Formula, Space group, Case, Method, Remark, Highest optical phonon frequency at Γ [1/cm]
As₄Ga₃In₄Sb₃, "R3m, no. 160", -, PET-OMAD-S (machine-learned potential), without LO-TO splitting, 245
B2 rhodium aluminide, "Pm3̄m, no. 221", under biaxial strain of +2% in the (111) plane, PBEsol, without LO-TO splitting, 305